Calculated properties

crystal & space group & theory & remark & alloy formation enthalpy from the Ibam parent compounds GeSe₂ and GeS₂ [meV atom⁻¹] \\
\hline
monoclinic ordered GeSe₁.₅S₀.₅ & Cm & B3LYP & doubtful: it includes the strain energy of another functional's geometry & 0.260 \\
orthorhombic GeSSe & Ima2 & B3LYP & doubtful: it includes the strain energy of another functional's geometry & 0.070 \\